Crystal  Symmetry  System  Theory  Remark  Result  experiment
MgAl2O4 spinel(1 0 0)  Fd-3m, #227  -  the study of adsorption in HSE06 (starting from r2SCAN's structures)  -  adsorption energy of OH by HSE06 2.03 eV  -
Ta2Cr3Si(1 0 0)  Cmcm, #63  nonmagnetic calculation  r2SCAN  -  surface energy 3.1 J/m²  -
Cu3BeS4(1 1 0)  I-42m, #121  -  r2SCAN  on the CuBeS2 side of (110), with the saddle 0.32 eV below the gas  barrier to splitting gaseous H2O in r2SCAN 0.00 eV  -
YRh16Pt7  Cm, #8  dilute Y dopant  r2SCAN  with the Y on Rh  heat of solution of the dopant -1.97 eV; heat of solution of the dopant at saturation 2.26 eV; change of volume by one atom of the dopant 9.3 Å³; binding energy of the dopant with a vacancy 0.35 eV  -
Ba2Gd2O5  P4mm  (100) surface  r2SCAN  -  surface energy 0.7 J/m²  -
Cd2Ta2O7  Fd-3m  -  G0W0 with spin-orbit coupling  -  calculated band gap 3.8 eV  band gap 3.35 eV
TmPd6Bi(1 1 3)  P4/mmm, #123  -  r2SCAN  -  surface energy 1.3 J/m²  -
La2Sn2O7  Fd-3m, #227  -  a fit to the RPA's screening (on r2SCAN's bands)  -  inverse range of the screening 1.42 Å⁻¹  -
NpCo2Ge2  I4/mmm, #139  -  r2SCAN  -  density 10.22 g/cm³; energy above competing phases -45 meV/atom; cohesive energy 4.76 eV/atom; states at Fermi level 0.51 per eV per atom  -
Cu3VSe3S(10-11)  R3m, #160  -  r2SCAN  -  surface energy 0.5 J/m²  -
spinel ZnIn2O4  -  -  r2SCAN  -  density 6.70 g/cm³; energy above competing phases 32 meV/atom; cohesive energy 4.25 eV/atom  -
KAu2Cd4  P42/mnm, #136  -  PBEsol  -  calculated band gap 0.0 eV  -
chalcopyrite CuAlSe2  -  -  the study of doping limits (r2SCAN, against HSE06's band edges)  -  p-type doping limit above the valence-band top -0.29 eV; n-type doping limit below the conduction-band bottom 1.14 eV; higher doping limit 1.14 eV  -
LaCoN3  C2/m  -  r2SCAN  -  net moment 0.0 μB per atom  -
AlSb  -  -  HSE06  -  calculated least direct gap 2.31 eV; calculated band gap with spin-orbit coupling 1.54 eV  smallest direct gap 2.2 eV (zincblende, 300 K), band gap 1.63 eV (zincblende)
ScRuGa3  Pm-3m, #221  -  r2SCAN  -  volume 16 Å³ per atom  -
Lu2NiAg  P4/mmm  (001) surface  BEEF-vdW, on RPBE's structures  -  adsorption energy of H by BEEF-vdW -0.45 eV; adsorption energy of S by BEEF-vdW -3.54 eV; adsorption energy of H less that of S by BEEF-vdW 3.09 eV  -
GdO(NO3)  Aem2, #39  -  r2SCAN  -  volume 13 Å³ per atom  -
YHfN2  R-3m, #166  -  phonons alone in r2SCAN, at 300 K  -  mean free path of electrons at 300 K in r2SCAN 9.9 nm  -
Ni(1 1 0)  -  nonmagnetic calculation  r2SCAN  -  surface energy 2.7 J/m²  Ni (Fm-3m): mean surface energy 2.28 J/m² (solid-vapor surface)
LiNiSnO4  Imma, #74  start: HSE06  DFT (HSE06)  -  band gap of the HSE06 run from which G0W0 starts 2.04 eV  -
Li6Pt2Cu(11-20)  R-3m, #166  -  BEEF-vdW, on RPBE's structures  -  adsorption energy of CO by BEEF-vdW -1.20 eV  -
monoclinic wolframite ScNbO4  -  Cl interstitial (Cl_i)  r2SCAN  with the framework broken  binding energy of one added Cl atom -4.02 eV  -
SrBi3Fe3TiO12  P1, #1  -  r2SCAN+U  -  energy of formation -2.0 eV per atom  -